Formula & Symmetry & Case & Functional & Volume [Å³ per atom] \\
\hline
Ba2ZrVS6 & P-3m1 & - & DFT-PBE & 24.1 \\
VCuO4 & Imma & +2% strain applied along the [001] axis & PET-OMat-S (machine-learned potential) & 12.0 \\